First-principles data

Crystal & Symmetry & Method & Result \\
\hline
CsBi6NiGe4Te18 & P-3m1, No. 164 & r2SCAN+rVV10 & incompressibility 8 GPa \\
Ba4LaAsS4 & I4/m, No. 87 & r2SCAN+rVV10 & modulus of rigidity (G) 29 GPa; elastic modulus (E) 72 GPa \\